Calculated properties

At the r2SCAN ΔSCF level, the copper-nitrogen pair (Cu_i–N_O) in m-hafnium dioxide (charge +2, on the O site with 3 Hf at 2.04 to 2.14 Å, atom: Cu with 1 N at 1.84 Å, 3 O at 1.84 to 1.89 Å and 2 Hf at 2.56 Å, part of the defect) (remark: such values missed their lab check, which had only other elements; less sure, as charge may have moved towards the hole) shows a core-level Cu 2p binding-energy shift (relative to Cu on Hf's site at charge -3) of 5.80 eV and a final-state (screening) part of the Cu 2p shift (relative to Cu on Hf's site at charge -3) of -1.94 eV.
At the LAK with a full core hole on r2SCAN geometries level, an O atom (neighbours Ga at 1.81 Å (which has 4 O), Ga at 2.03 Å (6 O), In at 2.20 Å (5 O)) in amorphous indium-gallium oxide (1:5 In:Ga) (defect-free, melt-quenched sample 1, broadened by 1 eV, energy scale aligned to the experimental peak of ZnO) (remark: such values missed their lab check; a learned potential made the glass) shows an onset of the O K-edge absorption (where the cross-section reaches 0.25 Mb) of 531.83 eV, a centroid of the O K-edge absorption (over 528 to 548 eV) of 538.67 eV, a peak energy of the O K-edge absorption (1st of 4 peaks) of 535.0 eV, a peak energy of the O K-edge absorption (2nd of 4 peaks) of 539.1 eV, a peak energy of the O K-edge absorption (3rd of 4 peaks) of 543.3 eV and a peak energy of the O K-edge absorption (4th of 4 peaks) of 547.3 eV.
According to HSE06, substitutional copper on the aluminum site in Al3InP4 (P-43m) (ordered alloy, chemical potentials referenced to the elemental phases) (remark: not checked against measurements) has a formation energy with Fermi level in mid gap of 2.64 eV, a most stable charge with Fermi level in mid gap of -1 e, a formation energy with Fermi level at valence band top (charge 0) of 3.25 eV, a formation energy with Fermi level at valence band top (charge -1) of 3.84 eV and a formation energy with Fermi level at valence band top (charge -2) of 5.12 eV.
According to r²SCAN, a free-standing 0.88 nm thick (110) film of Os2Al3 (I4/mmm) (4 atomic layers) has a density of states at the Fermi level of 0.758 states/(eV atom).
At the r²SCAN level, a Zn vacancy (V_Zn) near the interface of an a-HfO2 film on a-InGaZn4O7 (within non-crystalline InGaZn4O7, 2.2 Å from interface no. 1) (remark: one site in one model; the glass itself may hold the carrier; the defect moves or rebonds away from this site; includes a wider rearrangement of the stack; a lower state of another sort isn't counted; the same calculation in HSE06 missed its lab check) shows a transition level above valence band of amorphous InGaZn4O7 (+1/-2) of 0.42 eV.
According to G0W0@ωB97X-D3(BJ)//ωB97X-D3(BJ), gaseous BOCl2 (name: dichlorooxoboron) (remark: not checked against measurements) has a binding energy of occupied level 1 (counted from the highest, with levels of like energy grouped) of 12.4 eV, a binding energy of occupied level 2 (counted from the highest, with levels of like energy grouped) of 12.7 eV, a binding energy of occupied level 3 (counted from the highest, with levels of like energy grouped) of 12.8 eV, a binding energy of occupied level 4 (counted from the highest, with levels of like energy grouped) of 12.9 eV, a binding energy of occupied level 5 (counted from the highest, with levels of like energy grouped) of 13.1 eV and a binding energy of occupied level 6 (counted from the highest, with levels of like energy grouped) of 13.2 eV.
According to r²SCAN, an O atom (bonded to 2 In and 1 Ga; 3.79 Å from the defect) at an O vacancy (charge +2; the missing O was bonded to 3 Ga; nearest metals Ga at 1.8 Å, Ga at 2.1 Å, Ga at 2.8 Å, In at 3.1 Å and Ga at 3.5 Å) in amorphous indium-gallium oxide (1:2 In:Ga) (remark: such values missed their lab check; a learned potential made the glass) has a quadrupole coupling C_Q of ¹⁷O of 4.45 MHz and a field-gradient asymmetry η of 0.82.
At the r²SCAN level, Ta replacing Ti at the (131) twin boundary in C54-phase TiSi2 (Ti-site substitution at a distance of 1.0 Å from the boundary plane, 0.73 nm² per solute atom, lattice parameters ordered a < b < c) (remark: not checked against measurements) shows a segregation energy from a substitutional site in bulk TiSi2 (negative if bound) of 0.26 eV.
At the HSE06 on r2SCAN geometries level, a Ga atom (bonded to 5 O; to 4 O without the defect; 3.65 Å from the defect) at an O vacancy with one H 3.7 Å away (charge -1; as H on metal; the missing O was bonded to 1 In, 1 Ga and 2 Zn; the metals nearest to the vacant site are Ga at 1.2 Å, Ga at 1.7 Å, Ga at 2.8 Å, Zn at 3.0 Å and In at 3.3 Å) in amorphous InGaZnO4 (cooled at 3 K/ps) (remark: such values missed their lab check; a learned potential made the glass; it may ionize in a larger cell; metals trap two of the electrons, and in HSE06 such forms are almost never as stable as charge +1) shows a quadrupole coupling C_Q of ⁷¹Ga of 18.6 MHz.
According to r2SCAN+rVV10, the etch step *SbH2 + *SbH → *Sb + SbH3(g) (SbH3 forming from SbH2 and a neighbouring SbH; once the site has reacted with 3 HCl) on pristine GaSb(110) (in-plane cell area of 1.58 nm²) (remark: its k-points omit Γ, so the gap may be too wide; the path doesn't form the gaseous product) has a computed gap of the thin slab with its surface states (at the transition state) of 0.50 eV.
According to PBEsol ΔSCF on r2SCAN+rVV10 geometries, a surface Ga atom (bonded to 3 O, and to O of the adsorbate; 0.1 Å above the adsorbate-free surface's top heavy atom) beside intact adsorbed hexafluoroacetylacetone (enol) on bare β-Ga2O3(010) (coverage 0.73 per nm²) (remark: its lab check passed, but had no case like this; the surface is metastable, as it has a lower form; its calibration, in a metal, may not carry over; at best metastable, as a reacted form is lower; a bond of the surface opens) has a core-level Ga 2p3/2 binding energy (from the vacuum level of the adsorbate-free surface, calibrated to one measured line) of 1123.38 eV.
According to transition-state theory on r2SCAN+rVV10, an isolated Zn adatom at the A step of stepped Os(0001) (square microfacet) (remark: this method missed its lab check on barriers; only a scale, as the barrier is under 3 kT) has a rate per path of hopping on the terrace (250 °C) of 2.1e+11 s⁻¹ and a rate per path of hopping on the terrace (400 °C) of 3.5e+11 s⁻¹.